Simulation summary

We ran r2SCAN+rVV10 on Zr(NEtMe)4 adsorbed on amorphous SiO2 with 4.1 Si-CH3 per nm² (non-dissociative adsorption, θ = 0.69 nm⁻²) (remark: one small patch, and a learned potential made the glass) and found that its shortest nonbonded distance from Zr of the adsorbed species to H of the substrate surface is 3.41 angstrom and its maximum adsorption-induced Zr–N bond length change is -0.010 angstrom.